formula	case	functional	remark	net Ru atom uptake per ALD cycle at 100 °C [atoms/nm²]	net Ru atom uptake per ALD cycle at 200 °C [atoms/nm²]	net Ru atom uptake per ALD cycle at 300 °C [atoms/nm²]
Ru(cymene)(chd)/purge/HCOOH/purge sequence for thermal ALD of Ru on Ru(101̄1)	doses: 10 Pa for 2 s then 100 Pa for 10 s, with 5 s purges, chd: 1,3-cyclohexadiene, cymene: p-cymene	a mean-field microkinetic model on r2SCAN+rVV10//rev-vdW-DF2 (worse than guessing on published processes)	this model missed its lab check; the model has no sink for the precursor's carbon, so any that stays limits growth; no growth of Ru, with solid C favoured; that may be false, as this functional puts deposition too far uphill	0.00	0.00	0.031